{"formula": "SrCo₂Sb₂", "sg": "I4/mmm, no. 139", "xc": "HISS", "calculated bandgap energy [eV]": 0.00}
{"formula": "Ti₂PdSiGe", "sg": "Pmc2₁, no. 26", "xc": "r2SCAN+SOC", "density of states N(E) averaged over approximately E_F ± 0.4 eV [states/eV per atom]": 0.579, "ΔH_mix relative to Ti₂PdSi₂ (P4/mbm) and Ti₂PdGe₂ (P4/mbm) [meV per atom]": 1.674}
{"formula": "Ti2VC", "sg": "P63/mmc", "case": "(11-20) surface, 7.3 Å film", "xc": "r2SCAN+rVV10", "work function φ [eV]": 3.39}
{"formula": "LiBaAs", "sg": "P6̄m2, no. 187", "case": "Y dopant on a Ba site (Y_{Ba}), 1 in 8", "xc": "r2SCAN+D3(BJ)", "ΔE_sub [eV]": 0.84}
{"formula": "IrRh₂CoAl₄(112̄0) surface", "sg": "R3̄m, no. 166", "case": "10.4 Å film", "xc": "PBEsol", "calculated bandgap energy [eV]": 0.00}
{"formula": "Fe₅AlSi₄(110) surface", "sg": "P4/mmm, no. 123", "case": "7.8 Å film", "xc": "LDA", "work function φ [eV]": 5.02}
{"formula": "Pb₃SSeTe", "sg": "P3m1, no. 156", "case": "As dopant on a Se site (As_{Se}) (site 2 of 2), 1 in 6", "xc": "vdW-DF", "remark": "doubtful", "net magnetic moment of the simulation cell (spin only) [μB]": 0.000, "maximum local spin moment [μB]": 0.000}
{"formula": "Sc₆Ru₅Fe", "sg": "C2/m, no. 12", "case": "Ni dopant on a Ru site (Ni_{Ru}) (site 1 of 3), 1 in 10", "xc": "PBEsol", "ΔE_sub [eV]": -0.22}
{"formula": "NiAg2Cu4", "sg": "R3m", "xc": "MACE-MPA-0 (machine-learned potential)", "formation energy per atom [eV atom⁻¹]": 0.12}
{"formula": "Mn2CoSn", "sg": "F-43m", "case": "(110) surface, 4.2 Å film", "xc": "HSE06", "magnetization M [μB per atom]": 2.55}
{"formula": "LN-type ZnSnO₃", "case": "Be dopant on a Sn site (Be_{Sn}), 1 in 8", "xc": "PBE0", "calculated max. energy gap near E_F [eV]": 2.074, "calculated ε(lowest unoccupied) − ε(highest occupied) [eV]": 1.809, "net magnetic moment of the simulation cell (spin only) [μB]": 2, "maximum local spin moment [μB]": 0.471, "experiment": "undoped ZnSnO3 (R3c): band gap 3.4 eV"}
{"formula": "CuP₂(001) surface", "sg": "P2₁/c, no. 14", "case": "10.3 Å film", "xc": "PBEsol+D3(BJ)", "work function φ [eV]": 5.25}